Calculated properties

LaAgZnGa2 in #119 by r²SCAN -> ρ × λ (worst axis) 15.8 ×10⁻¹⁶ Ω m²
ZrIrP in P21/m by r²SCAN -> ρ × λ (worst axis) 61.9 ×10⁻¹⁶ Ω m²